First-principles data

## initially clean monoclinic HfO2(-111) with 1.5 O per nm² each replaced by 2 Cl, 1.31 nm² cell
r2SCAN+rVV10 results
remark: from a provisional projection
mean Cl-Hf ICOHP (added Cl bonded to 2 Hf): -3.00 eV
mean Cl-Hf bond order ICOBI (added Cl bonded to 2 Hf): 0.45